Relaxed structures from a DFT study of the aqueous cleavage of the Si-O bond of SiH2(GeH3)-OH (a cluster model of SiGe) by HF; 3 further explicit waters

They can include metastable forms and fragments. Learned potentials proposed many of the starting structures.

The reactants' complex (1 F, 1 Ge, 13 H, 4 O and 1 Si atoms, singlet), relaxed in B3LYP-D4 in a continuum of water:
20
pbc="F F F"
Ge 0.741 -1.437 1.704
Si -1.572 -0.988 1.281
O -1.769 0.16 0.093
F 1.937 1.957 -0.668
O -0.825 -0.499 -2.397
O -0.502 2.472 0.435
O 1.748 -0.134 -1.829
H 1.509 -0.134 2.011
H 1.419 -2.11 0.491
H 0.901 -2.383 2.915
H -2.228 -0.547 2.541
H -2.262 -2.204 0.786
H -1.317 1.043 0.237
H 1.86 1.048 -1.159
H -1.256 -0.241 -1.546
H 0.786 -0.28 -2.075
H -0.387 2.687 1.373
H 0.408 2.33 0.091
H -1.163 0.125 -3.057
H 1.972 -0.863 -1.226

The products' complex (1 F, 1 Ge, 13 H, 4 O and 1 Si atoms, singlet), relaxed in B3LYP-D4 in a continuum of water:
20
pbc="F F F"
Ge 0.836 -0.891 1.744
Si -0.437 1.026 2.396
O -1.074 0.954 -0.111
F -0.074 1.196 4.012
O -1.449 -1.487 -1.223
O 1.107 1.446 -1.711
O 0.799 -1.092 -2.745
H -0.086 -2.098 1.477
H 1.809 -1.28 2.878
H 1.66 -0.625 0.471
H 0 2.324 1.843
H -1.903 0.853 2.428
H -1.849 1.518 -0.255
H -0.65 -1.438 -1.807
H -1.217 -2.132 -0.537
H 1.889 1.488 -1.141
H 0.632 -1.024 -3.698
H 0.343 1.363 -1.089
H -1.316 0.064 -0.486
H 0.982 -0.166 -2.448

An intermediate (1 F, 1 Ge, 13 H, 4 O and 1 Si atoms, singlet), relaxed in B3LYP-D4 in a continuum of water:
20
pbc="F F F"
Ge 0.929 -0.853 1.582
Si -0.612 0.957 1.965
O -1.036 0.924 0.136
F -0.21 0.951 3.695
O -1.374 -1.332 -1.196
O 0.803 1.466 -1.665
O 0.522 -0.772 -2.717
H 1.775 -0.703 0.293
H 0.191 -2.21 1.423
H 1.938 -1.06 2.739
H -0.156 2.371 1.854
H -2.039 0.689 2.301
H -1.793 1.497 -0.065
H 1.293 -1.347 -2.564
H -1.173 -2.066 -0.593
H 1.659 1.581 -1.223
H -0.272 -1.117 -2.098
H 0.127 1.332 -0.925
H -1.317 -0.499 -0.63
H 0.744 0.19 -2.314

An intermediate (1 F, 1 Ge, 13 H, 4 O and 1 Si atoms, singlet), relaxed in B3LYP-D4 in a continuum of water:
20
pbc="F F F"
Ge 1.243 0.112 -1.622
Si -0.778 1.362 -1.902
O -1.412 0.529 0.036
F -0.425 2.079 -3.402
O 0.515 -1.724 2.3
O 0.337 1.064 2.1
O -1.263 -2.178 0.26
H 1.92 0.409 -0.267
H 2.274 0.425 -2.733
H 0.972 -1.409 -1.666
H -0.941 2.614 -1.133
H -1.995 0.638 -2.328
H -0.83 0.794 0.788
H -0.764 -2.467 -0.52
H 1.424 -1.996 2.101
H 0.534 -0.741 2.28
H 1.142 1.5 1.776
H 0.066 1.572 2.881
H -0.587 -2.118 0.981
H -1.433 -0.464 0.072
